Calculated properties

compound	symmetry	case	theory	remark	result
gaseous WO2(OH)2	-	name: dihydroxodioxotungsten	binary-encounter-Bethe (BEB) theory on G0W0 levels//ωB97X-D3(BJ)	not checked against measurements	k_ion (Maxwellian electrons, kBT = 2 eV) 1.2e-16 m³/s; k_ion (Maxwellian electrons, kBT = 3 eV) 1.3e-15 m³/s; k_ion (Maxwellian electrons, kBT = 5 eV) 1.1e-14 m³/s; k_ion (Maxwellian electrons, kBT = 10 eV) 6.5e-14 m³/s
formation of W(O)2(OH)(NH2) and W(O)2Cl(OH) from HCl and W(O)2(OH)(NHW(O)2(OH)) in an aqueous medium	-	1 M undissociated species in pure water, implicit solvent only	DLPNO-CCSD(T)/CBS//B3LYP-D4 plus ωB97M-V/SMD solvation	checked against only a few measurements	Gibbs free energy of reaction at 25 °C -65.1 kJ/mol
zincblende GaP	-	Cd–vacancy complex (Cd(Ga)–V(P)), global-minimum configuration found for each charge state	HSE06	not checked against measurements	ΔV_rel (q = -1, EF = EV) -12.1 Å^3; relaxation volume in charge state -1 with the Fermi level at the conduction band minimum -8.8 Å^3; lowest (most negative or least positive) strain derivative of the formation energy among defect orientations, (001) biaxial tension, charge state -1, Fermi level at the valence band maximum 51 meV/%; biaxial strain coefficient of the defect formation energy ((001) plane, tensile positive), highest value over all orientations, charge state -1, Fermi energy at the valence-band edge 123 meV/%; dE_f/dε for uniaxial stress ∥ [110] (ε > 0 in tension, q = -1, EF = E_VBM, min. over orientations) -16 meV/%; maximum strain derivative of the defect formation energy over orientations, uniaxial tension along [110], charge state -1, Fermi level at the VBM 66 meV/%
fluorinated α-Al2O3(0001), with 10.2 F per nm²	-	ligand transfer F* + Zn(CH3)2 → CH3* + ZnF(CH3), which hands CH3 to a top Al atom (originally bonded to 2 O and 2 F), 1.37 nm² cell	HSE06-D3(BJ)//r2SCAN+rVV10	not checked against measurements; the starting site has a lower form	relative energy of the most stable bound configuration found, referenced to the separated reactants -1.29 eV; reaction energy from the most strongly bound state found to the separated products 1.79 eV
amorphous indium zinc oxide with an atomic In:Zn ratio of 2:1	-	O atom (bonded to 3 In and 1 Zn; 3.90 Å from the defect) at an O vacancy holding two H (charge 0; as two H on metals; the missing O was bonded to 4 In; nearest metals In at 1.9 Å, In at 2.1 Å, In at 2.4 Å, In at 2.6 Å and In at 3.4 Å)	r2SCAN	such values missed their lab check; a learned potential made the glass	¹⁷O quadrupolar coupling constant C_Q 3.58 MHz; asymmetry parameter of the nuclear quadrupole interaction 0.21
amorphous indium gallium oxide with an atomic In:Ga ratio of 1:5	-	Ga atom (bonded to 6 O; 2.66 Å from the defect) at interstitial H (charge -1; as a hydroxyl; nearest metals Ga at 2.4 Å, Ga at 2.7 Å, In at 2.7 Å, Ga at 2.8 Å and In at 3.2 Å)	r2SCAN	such values missed their lab check; a learned potential made the glass; it may ionize in a larger cell; metals trap two of the electrons, and in HSE06 such forms are almost never as stable as charge +1	⁷¹Ga C_Q 30.4 MHz; asymmetry parameter of the nuclear quadrupole interaction 0.26
F⁻-induced Si–Ge bond scission in the SiGe model cluster Si(OH)3-Ge(SiH3)3 in water	-	3 extra explicit H2O, [etchant] = 1 M, associative pathway	PBE0-D3(BJ)/SMD//B3LYP-D4	this method missed its lab check; ωB97M-V's barriers for Ge and SiGe are far above those from measured etch rates	Gibbs free energy of activation ΔG‡ at 25 °C for the greatest climb from the reactants or any previously reached minimum 43.3 kJ/mol; base-10 logarithm of the per-bond Eyring rate in s⁻¹ at 25 °C and an etchant concentration of 1 mol L⁻¹ 5.2
F_O in a-InGaZnO4 (cooling rate 3 K/ps)	-	fourfold-coordinated O site, originally 1.90 Å from Ga, 1.92 and 2.01 Å from two Zn, 2.30 Å from In	HISS	a learned potential made the glass; not checked against measurements; one site in one model; includes a lasting rearrangement of the glass	Fermi level, counted upwards from the conduction band minimum, at which the ion takes two electrons and parts into a neutral O vacancy and a distant ion (charge +1) 0.22 eV
bixbyite In2O3	-	substitutional N impurity at the O site, N↑ − N↓ equivalent to 0 μB at q = +5 and 1 μB at q = +4	HSE06	it has rearranged away from the named sites; an unsure charge correction; the same atoms are lower as another defect; such barriers missed their lab check, and real ones can be far lower	electron capture barrier from Marcus theory (initial charge state +5) 0.20 eV
perovskite (SrTiO3)_8 containing 4 substitutional Pb at Sr positions	-	one special quasirandom structure, stress-free	PBEsol	not checked against measurements	relative energy ΔE referenced to 0.5 perovskite SrTiO3 and 0.5 perovskite PbTiO3 16.3 meV per formula unit
gaseous Rh(SiH3)(CO)3	-	name: tricarbonyl(silyl)rhodium	binary-encounter-Bethe (BEB) theory on Hartree-Fock orbitals with an ωB97M-V threshold	not checked against measurements	total EI cross section (10 eV) 0.249 Å²
CoSi2	Fm-3m	fluorite structure, P = −2 GPa, (001)[110] shear, remaining stress components relaxed, shear stress and strain measured from the hydrostatically stretched reference	r2SCAN	past the first instability in r2SCAN	change in volume when sheared to 14% strain 0.6 %
homogeneous gas reaction VOCl3 + SiCl2 → VO(SiCl3)Cl2 (bond insertion)	-	-	transition-state theory with Eckart tunneling on CCSD(T)//ωB97X-D3(BJ)	the same calculation in ωB97M-V missed its lab check on rates; part of the path wasn't followed, so the barrier may be higher; overstated, as the saddle lies below the reactants; may be far slower at low pressure; its basis overbinds saddles with such heavy atoms, so the barrier is probably too low	log₁₀ of the second-order rate constant (cm³ molecule⁻¹ s⁻¹) in the infinite-pressure limit at 100 °C -15.3; log₁₀ of the second-order rate constant (cm³ molecule⁻¹ s⁻¹) in the infinite-pressure limit at 200 °C -15.2; log₁₀ of the second-order rate constant (cm³ molecule⁻¹ s⁻¹) in the infinite-pressure limit at 300 °C -15.1; log₁₀ of the second-order rate constant (cm³ molecule⁻¹ s⁻¹) in the infinite-pressure limit at 400 °C -15.0
amorphous gallium zinc oxide with an atomic Ga:Zn ratio of 2:1	-	Ga atom (bonded to 5 O; 3.90 Å from the defect) at an O vacancy holding two H (charge 0; as two H on metals; the missing O was bonded to 2 Ga and 1 Zn; nearest metals Ga at 1.7 Å, Ga at 1.9 Å, Zn at 2.0 Å, Zn at 3.0 Å and Ga at 3.1 Å)	r2SCAN	not checked against measurements; a learned potential made the glass; with the core hole its sign may differ	initial-state Ga 1s binding energy relative to the average for gallium in the defect-free film -0.14 eV; change in the atom's initial-state Ga 1s binding energy on introducing the defect -0.14 eV
protolysis reaction PtF6(g) + (CH3)2NNH2(g) → Pt(CH3N(CH3)NH)F5(g) + HF(g)	-	-	r2SCAN-D4//ωB97X-D3(BJ)	the same calculation in ωB97M-V missed its lab check on activation energies; one step's saddle wasn't found in DFT; strong spin-orbit coupling is left out	298 K enthalpy of the transition structure for elementary step 2 of 2 on the singlet PES relative to infinitely separated reactants -304.5 kJ/mol
amorphous indium zinc oxide with an atomic In:Zn ratio of 1:5	-	Zn atom (neighbours O at 1.92, 1.94 and 2.14 Å; H at 1.62 Å; nearest metal Zn at 2.66 Å; 1.62 Å from the defect) at interstitial H (charge -1; as H on metal; nearest metals Zn at 1.6 Å, Zn at 1.9 Å, Zn at 2.1 Å, Zn at 3.0 Å and Zn at 3.1 Å)	LAK on r2SCAN geometries	such values missed their lab check; a learned potential made the glass; usually not the lowest form at this charge	C_Q(⁶⁷Zn) 27.1 MHz; asymmetry parameter of the nuclear quadrupole interaction 0.30